Simulation summary

Task: estimate the DFT-PBEsol result for Ga2 Pt2 Sn1 (P-3m1).
Answer: lowest zone-center optical phonon frequency (negative if imaginary) 55.79 cm⁻¹

Q: What does SevenNet-l3i5 (machine-learned potential) give for Ga3B2P2Sb3 (I-4m2) (remark: doubtful: it relaxed to a cell whose proportions differ from the given one's by over 8%)?
A: The lowest zone-center optical phonon frequency (negative if imaginary) is 45.64 cm⁻¹.

Q: What does SevenNet-l3i5 (machine-learned potential) give for Al5 As1 Ga2 P6 (R3m)?
A: The lowest zone-center optical phonon frequency (negative if imaginary) is 43.66 cm⁻¹.

Q: What does DFT-PBEsol give for Ni1 Re1 Sn1 (F-43m)?
A: The lowest zone-center optical phonon frequency (negative if imaginary) is 149.3 cm⁻¹.

Q: What does PET-OMAD-S (machine-learned potential) give for Al1 Ge1 Sr1 (P-6m2)?
A: The lowest zone-center optical phonon frequency (negative if imaginary) is 35.52 cm⁻¹.

Task: estimate the DFT-r2SCAN result for Ca4 Mg1 Sr1 (P4/mmm).
Answer: lowest zone-center optical phonon frequency (negative if imaginary) 57.40 cm⁻¹

Q: What does PET-OMat-S (machine-learned potential) give for Cd3 Ga1 Pt10 Y2 (Amm2)?
A: The lowest zone-center optical phonon frequency (negative if imaginary) is 54.26 cm⁻¹.

Q: What does MACE-MPA-0 (machine-learned potential) give for Ge1 Mg2 O4 Pb1 (Cm) (remark: doubtful: it relaxed to a cell whose proportions differ from the given one's by over 8%)?
A: The lowest zone-center optical phonon frequency (negative if imaginary) is -148.5 cm⁻¹.

Task: estimate the DFT-r2SCAN result for Al3 Co4 Si1 (P4/mmm).
Answer: lowest zone-center optical phonon frequency (negative if imaginary) -56.80 cm⁻¹

Task: estimate the PET-OMat-S (machine-learned potential) result for C3 Cr1 Ta1 W2 (R3m).
Answer: lowest zone-center optical phonon frequency (negative if imaginary) 59.97 cm⁻¹

Q: What does DFT-PBEsol give for Ag7 Cu1 (Cmmm)?
A: The lowest zone-center optical phonon frequency (negative if imaginary) is 65.78 cm⁻¹.

Task: estimate the PET-OMat-S (machine-learned potential) result for Ba2Pd3SiZn4 (C222).
Answer: lowest zone-center optical phonon frequency (negative if imaginary) -32.95 cm⁻¹

Q: What does MACE-MPA-0 (machine-learned potential) give for Ag1 In6 Sn1 (P4/mmm)?
A: The lowest zone-center optical phonon frequency (negative if imaginary) is 13.99 cm⁻¹.

Q: What does SevenNet-l3i5 (machine-learned potential) give for Pb1 Sn8 (I4/mmm)?
A: The lowest zone-center optical phonon frequency (negative if imaginary) is 19.10 cm⁻¹.

Q: What does MACE-MPA-0 (machine-learned potential) give for Cu1 Ge1 La1 (P-6m2) ((0001) plane strained biaxially by +1.5%)?
A: The lowest zone-center optical phonon frequency (negative if imaginary) is 90.76 cm⁻¹.

Task: estimate the DFT-PBEsol result for Al7N2P2As3 (Cm).
Answer: lowest zone-center optical phonon frequency (negative if imaginary) 74.17 cm⁻¹